According to r²SCAN+SOC, Hf2Zr2RuRh3 [P1] has an electronic DOS in a window of about ±0.4 eV centered on the Fermi energy of 0.441 states/eV per atom.